First-principles data

RPBE//r²SCAN+rVV10 gives a neutral As atom on N's site in AlN(000-1) covered with H (3/4 of top-layer atoms capped by H, 1.00 nm² supercell) (remark: r2SCAN+rVV10 missed its lab check; includes a rearrangement of the surface) a segregation energy from the fifth atomic layer to the top atomic layer (a covered site) (negative if favourable) of -1.61 eV, a segregation energy from the fifth atomic layer to the top atomic layer (a threefold site) (negative if favourable) of -3.08 eV and a third-layer segregation energy relative to the fifth layer, negative if favourable of -0.25 eV.